Calculated properties

When an ordered monolayer of the phosphonic acid C12H11O3P (R-PO(OH)2 → RPO3H* + ½ H2, R = biphenyl-4-yl) on uncoated RuAl(110) substrate (3.99 molecules per nm², 2 per cell) is calculated with BEEF-vdW on rev-vdW-DF2 geometries (remark: this kind of calculation missed its lab check; r2SCAN+rVV10's magnetism here may be an artefact; such changes were mostly too negative), the change in work function on coating is -2.11 eV.